At the HISS level, a regular O atom (as a self-trapping site) near the interface of amorphous Al2O3 on amorphous InGa3Zn2O8 (3.8 Å into the amorphous Al2O3 from interface 2, at a site bonded to 2 Al) (remark: one site in one model; shallow levels aren't counted) shows a most stable defect charge state with the Fermi energy at the amorphous InGa3Zn2O8 valence-band edge of 1 e and a q at EF = E_CBM of amorphous InGa3Zn2O8 of 0.00 e.